First-principles data

formula; case; method; remark; lowest removal energy found among the sites, with any ligands supplied by the surface [eV]
aluminum (111) surface, bare before adsorption, with 7.3 × 10¹⁴ Cl atoms/cm² adsorbed; removal of one surface atom as AlCl(g), simulation cell with a 0.83 nm² cross-section parallel to the surface; RPBE//r2SCAN+rVV10; "not checked against measurements; a rebuilt layer, which a real surface needn't reach; an upper bound"; 1.48
initially bare β-Si3N4(10-10), after adsorbing 4.5 HCl per nm²; removal of one surface atom as NH3(g), 1.32 nm² cell; r2SCAN+rVV10; "not checked against measurements; a rebuilt layer, which a real surface needn't reach; an upper bound"; 6.90
H-terminated Si(100)-(2×1), one H per dimer atom, with 5.1 HCl per nm² adsorbed; removal of one surface atom as SiCl4(g), simulation cell with a 1.18 nm² cross-section parallel to the surface; r2SCAN+rVV10; "not checked against measurements; a rebuilt layer, which a real surface needn't reach; an upper bound"; 2.51
F-bearing a-HfO2 + 1.7 HF(ads)/nm² in a rearranged geometry; removal of one surface atom as HfF4(g), simulation cell with a 1.20 nm² cross-section parallel to the surface; HSE06//r2SCAN+rVV10; "not checked against measurements; a rebuilt layer, which a real surface needn't reach; an upper bound; one patch of a glass that a learned potential made"; 3.03
initially bare Cu(110), after adsorbing 22.3 F per nm²; removal of one surface atom as CuF2(g), 0.72 nm² cell; RPBE//r2SCAN+rVV10; "not checked against measurements; a rebuilt layer, which a real surface needn't reach; an upper bound"; 0.32
initially clean anatase TiO2(101) after adsorption of 2.6 HBr/nm²; removal of one surface atom as H2O(g), simulation cell with a 1.16 nm² cross-section parallel to the surface; rev-vdW-DF2//r2SCAN+rVV10; "not checked against measurements; an upper bound"; 1.21
HF-adsorbed InP(110) (surface density 2.0 HF nm⁻², no preadsorbed species); removal of one surface atom as InF3(g), simulation cell with a 1.47 nm² cross-section parallel to the surface; HSE06//r2SCAN+rVV10; "not checked against measurements; a rebuilt layer, which a real surface needn't reach; an upper bound"; 3.74
monolayer MoS2, after replacing 2.9 S per nm² by 2 O each; removal of one surface atom as SO2(g), 1.40 nm² cell; HSE06//r2SCAN+rVV10; "not checked against measurements; a rebuilt layer, which a real surface needn't reach; an upper bound; its electronic state is in doubt; this coverage is unstable against its neighbours, or a lower structure was missed"; -0.05
(2×1)-reconstructed Si0.5Ge0.5(100) surface with every dimer atom capped by a single Cl, after adsorbing 19.6 × 10¹⁴ O atoms/cm²; removal of one surface atom as GeO(g), simulation cell with a 1.23 nm² cross-section parallel to the surface; rev-vdW-DF2//r2SCAN+rVV10; "not checked against measurements; a rebuilt layer, which a real surface needn't reach; an upper bound; one random arrangement of the alloy"; 2.53
bare NiAl(110) following sulfur adsorption, 8.7 × 10¹⁴ cm⁻² S added; removal of one surface atom as Ni(g), simulation cell with a 0.92 nm² cross-section parallel to the surface; RPBE//r2SCAN+rVV10; "not checked against measurements; a rebuilt layer, which a real surface needn't reach; an upper bound"; 4.47
initially bare amorphous InGaZnO4 slab with 6.0 O/nm² removed and 2 F added in place of each; removal of one surface atom as ZnF2(g), simulation cell with a 1.16 nm² cross-section parallel to the surface; RPBE//r2SCAN+rVV10; "not checked against measurements; an upper bound; one patch of a glass that a learned potential made"; 1.92
rearranged form of hydroxylated hexagonal La2O3(0001), with OH, after replacing 5.0 OH per nm² by Br; removal of one surface atom as LaBr3(g), 1.20 nm² cell; RPBE//r2SCAN+rVV10; "not checked against measurements; a rebuilt layer, which a real surface needn't reach; an upper bound"; 2.81